Calculated properties

threefold-coordinated Si atom with one dangling bond and three O neighbours, near the interface between SiO2 and Si0.5Ge0.5(001) strained to the Si lattice, 3.6 Å into the amorphous SiO2 from interface 2, total charge 0, reaction: Si-H + HF → Si-F + H2
functional: HISS + transition-state theory with a kT/h prefactor
remark: one path at one site in one model; the reactants have a lower arrangement; not checked against measurements
log10 k_f (k_f in s⁻¹, ZPE-corrected) at 125 °C: -1.6
log10 k_f (k_f in s⁻¹, ZPE-corrected) at 400 °C: 4.5

reaction Ir(C2H4)2(Cp)* → Ir(cyclo[CCHCHCHCH])(C2H4)2* + H* on Ir(100)
functional: rev-vdW-DF2
remark: this method missed its lab check
barrier height from the adsorbed reactant to the transition state: 0.58 eV
TS energy vs. gas-phase reactant: -1.03 eV

dissociation of adsorbed CHNH into HCN* and H* on Al-terminated Ni2Al3(10-11)
functional: rev-vdW-DF2
remark: this method missed its lab check
barrier height from the adsorbed reactant to the transition state: 1.84 eV

clean θ-TaN(0001) slab terminated in Ta, ordered monolayer of the carboxylic acid C13H26O2 (R-COOH → RCOO* + ½ H2, R = dodecyl), 2-molecule cell, 3.84 molecules/nm²
functional: optB88-vdW on rev-vdW-DF2 geometries
remark: this kind of calculation missed its lab check; such changes were mostly too negative; noisy by about 0.05 eV; a carboxylate has bent over, and binds through its carbon too
ΔWF upon coating: -2.31 eV

SiCl4* on Si-terminated TaSi2(10-12) precovered by CH3O* at 6.5 nm⁻², A = 1.53 nm²
functional: rev-vdW-DF2
length of the longest Cl-Si bond within the adsorbed species: 2.04 angstrom

vacuum-separated HfO2 (010) slab containing 6 cation planes and constructed from the non-centrosymmetric orthorhombic structure (space group Pca2_1), top and bottom surfaces each with 2 adsorbed HCl per 26 Å² cell, polar direction c
functional: r²SCAN+rVV10
remark: not checked against measurements; the bare film is only metastable; sensitive to the arrangement of H
ionization energy shift with respect to the bare film (referenced to the bulk band edge, average of both faces): 0.91 eV

MgZn7Se8 (F-43m), Nb on Zn's site, an ordered alloy, on the 4b site with 4 Se neighbours at a mean 2.47 Å
functional: G₀W₀@r²SCAN + r²SCAN relaxation energies
remark: less sure for a partly filled d or f shell; a charge may not be stable; an unsure finite-size correction; the host's gap may be too narrow; not converged with the cell's size; not checked against measurements
transition level ε(2+/3+) measured from the VBM: 0.47 eV

the aqueous reaction NH2OH + SiH2(OH)(GeH3) → SiH2(OH)(ONH2) + GeH4, undissociated molecules at 1 mol/L in pure water, no explicit solvent
functional: PBE0-D3(BJ)/SMD//B3LYP-D4
remark: checked against only a few measurements
Gibbs free energy change for the reaction at 25 °C: -73.3 kJ/mol

amorphous In-Ga oxide (In:Ga = 1:2), Ga atom (neighbours O at 1.81, 1.82, 1.84 and 1.92 Å; nearest metal Ga at 2.91 Å; 2.51 Å from the defect) at interstitial H (charge +1; as a hydroxyl; nearest metals Ga at 2.5 Å, In at 2.6 Å, Ga at 2.7 Å, Ga at 2.8 Å and In at 3.2 Å)
functional: r²SCAN
remark: not checked against measurements; a learned potential made the glass; without the cell's charged background, about 0.2 eV higher per unit of positive charge; with the core hole its sign may differ
Ga 1s XPS binding energy shift (initial-state approximation) referenced to the mean of all Ga sites in the defect-free film: 0.33 eV
initial-state gallium 1s core-electron binding energy minus that of the same atom without the defect: 0.43 eV

gallium zinc oxide (amorphous, 1 Ga per 2 Zn), O atom (bonded to 2 Ga and 1 Zn at 1.86 to 1.89 Å), undefected host, quenched structure no. 6
functional: r²SCAN with semicore states
remark: such values missed their lab check; a learned potential made the glass
electric quadrupole coupling constant C_Q of the O-17 nucleus: 4.52 MHz

OH-terminated amorphous InGaZnO4 (6.9 OH nm⁻²), band of the O-H stretch of hydrogen-bonded OH bonded to Si (one mode per cell) at the reacting site after the step O-SiH2(NEt2)* + H2O → O-SiH2(OH)* + HNEt2 (earlier: SiH2(NEt2)2 binds at O-H and loses NEt2 as HNEt2), simulation cell of 1.2 nm²
functional: r²SCAN+rVV10
remark: one small patch, and a learned potential made the glass; the product may have lower forms
mean bond distance of the stretching bonds: 0.998 angstrom
longitudinal Cartesian force constant between the bonded atoms: 33.3 eV/Å²
d(H···O): 1.61 angstrom

cubic yttrium oxide, F_O-Zr_Y pair, charge -1, spin 1/2, on the Y site with 6 O at a mean 2.28 Å, about C1 symmetry, nucleus: Y with 6 O at 2.24 to 2.38 Å, 3.71 Å from the atom with the most spin
functional: HSE
remark: hardly checked against measurements for such a metal; the orbital term is left out, and may be large; the isotropic part lacks core polarization
⁸⁹Y hyperfine A-tensor eigenvalue of smallest magnitude: -18.1 MHz
⁸⁹Y hyperfine A-tensor eigenvalue of second-largest magnitude: -19.0 MHz
largest-magnitude principal value of the ⁸⁹Y hyperfine tensor: -27.3 MHz

titanium tantalum nitride (TiTaN2) (I41/amd), O_i, at 1 bar O2, assuming no compound formation
functional: r²SCAN
remark: not checked against measurements; the real crystal is probably full of vacancies, unlike this ideal one
log10 of the oxygen solubility (atoms per host atom) at 100 °C: -15.5
log10 of the oxygen solubility (atoms per host atom) at 400 °C: -10.9
log10 of the oxygen solubility (atoms per host atom) at 800 °C: -8.7

CaF2 (Fm-3m), La on Ca's site, net spin 0 μB at charge -1 and 1 μB at charge -2
functional: DD-r²SCAN
remark: such barriers missed their lab check, and real ones can be far lower
classical e⁻ capture barrier (CCD curve crossing, q_initial = -1): 0.00 eV
Marcus barrier for electron capture in charge state -1: 0.00 eV

uncoated AlN(10-10) substrate, ordered monolayer of the sulfonic acid C8H18O3S (R-SO3H → RSO3* + H*, R = octyl, H* on a surface anion)
functional: r²SCAN+rVV10 on rev-vdW-DF2 geometries
remark: not checked against measurements; a small difference, which magnifies errors
differential reaction energy per molecule from 2.59 to 3.24 molecules/nm² (negative = favorable): -6.2 eV
differential reaction energy per molecule from 3.24 to 4.32 molecules/nm² (negative = favorable): -3.3 eV

Ge(100)-(2×1) with singly Cl-capped dimer atoms and 6.3 O/nm² adsorbed, cell area 1.28 nm²
functional: r²SCAN+rVV10
remark: a rebuilt layer, which a real surface needn't reach
number of back bonds broken in the simulation cell: 10

ordered Hf0.5Zr0.5O2 (P-1), Re_Hf, ordered alloy
functional: DD-RSH-CAM
remark: spin-orbit coupling matters here, and is left out; less sure for a partly filled d or f shell
transition level ε(2+/3+) measured from the VBM: 1.86 eV
transition level ε(2+/3+) measured down from the CBM: 4.67 eV
transition level ε(+/2+) measured from the VBM: 2.33 eV
transition level ε(+/2+) measured down from the CBM: 4.19 eV
transition level ε(0/+) measured from the VBM: 3.35 eV
transition level ε(0/+) measured down from the CBM: 3.18 eV

monoclinic ZrO2 (P21/c), Si on Zr's site, neutral, Si relaxed off the site, 1e20 defects/cm³, averaged over directions
functional: r²SCAN + T-matrix and Boltzmann transport
remark: this method missed its lab check; the host's anharmonic force constants fit less well than usual
lattice thermal conductivity at 300 K with a boundary scattering length of 20 nm: 4.35 W/(m K)
lattice thermal conductivity at 300 K with a boundary scattering length of 100 nm: 6.08 W/(m K)
lattice thermal conductivity at 300 K with a boundary scattering length of 1000 nm: 7.89 W/(m K)

silicon carbide (P63mc), scandium on the silicon sublattice at the Si core of a basal 90° Shockley partial, 4H polytype, Burgers vector 1/3⟨1-100⟩, line along ⟨11-20⟩, glide plane (0001), core structure: glide set, with the double-period reconstruction, one defect per 12.3 Å of line
functional: HSE06 on r²SCAN geometries
remark: not checked against measurements
equilibrium charge state q at the dislocation core for E_F = E_VBM + E_g/2: -1 e
equilibrium charge state q in the bulk for E_F = E_VBM + E_g/2: -1 e
charge transition level ε(+1/0) at the dislocation core, relative to the bulk VBM: 1.46 eV
charge transition level ε(0/-1) at the dislocation core, relative to the bulk VBM: 1.48 eV
charge transition level ε(0/-1) in the bulk, relative to the VBM: 0.38 eV

amorphous 3:2:1 indium-gallium-zinc oxide, Ga atom (with a share of the trapped electrons; neighbours O at 1.90, 1.92 and 2.12 Å; nearest metal Zn at 2.34 Å; 1.74 Å from the defect) at an O vacancy (charge 0; the missing O was bonded to 1 In, 1 Ga and 2 Zn; nearest metals Ga at 1.7 Å, Zn at 2.0 Å, In at 2.4 Å, Zn at 2.5 Å and Ga at 3.2 Å)
functional: r²SCAN
remark: not checked against measurements; a learned potential made the glass; with the core hole its sign may differ
Ga 1s XPS binding energy shift (initial-state approximation) referenced to the mean of all Ga sites in the defect-free film: -0.04 eV
initial-state gallium 1s core-electron binding energy minus that of the same atom without the defect: -0.38 eV

Al(C2H5)3 adsorbed on the F-precovered (9.9 nm⁻²), Al/Rh-terminated RhAl(110) surface, A = 1.01 nm²
functional: r²SCAN+rVV10//rev-vdW-DF2
remark: the same calculation in rev-vdW-DF2 missed its lab check on clean surfaces; the surface itself rearranges; the layer rearranges into a lower form than its reference; it may split as it lands; the layer has a lower arrangement that the search missed; the search may have missed a lower arrangement of the layer; may include a further rebuilding of the surface
E_ad (negative = bound): -2.61 eV

reaction Al(CH3CH(CH2)CH3)3* → Al(CH3CH(CH2)CH3)2* + CH3CH(CH2)CH3* on Al-terminated RuAl(100) precovered with 1.9 tmm per nm², 1.61 nm² cell, tmm: trimethylenemethane
functional: harmonic transition-state theory on r²SCAN+rVV10//rev-vdW-DF2
remark: the same calculation in rev-vdW-DF2 missed its lab check on clean surfaces' barriers; any barrier to entering the layer is left out; may be too fast, as any rise to the separated fragments isn't counted
log₁₀ of the reaction probability per gas-surface collision at 300 °C, without blocking by the layer: -6.7

titanium disilicide (Fddd), Ca diffusion via vacancies, substitutional on the Si site, paired with a Si vacancy, a < b < c setting, chemical potentials limited by the elemental phases or spontaneous vacancy formation, competing compounds neglected
functional: PBEsol on r²SCAN geometries
remark: the same calculation in r2SCAN missed its lab check; diffusion in real samples may be far faster
diffusion activation energy at the equilibrium vacancy concentration under Ti-rich conditions: 2.29 eV
diffusion activation energy at the equilibrium vacancy concentration under Si-rich conditions: 3.30 eV

Re solute atom at the [001] symmetric tilt Σ5 (210) grain boundary in face-centred cubic Cu, one segregated atom for every 0.86 nm² of boundary
functional: RPBE
remark: only its sign in r2SCAN was checked against measurements
solute-induced change in the work of separation per solute atom in the Rice-Wang model, solute staying where cleavage leaves it (negative = embrittling): 1.46 eV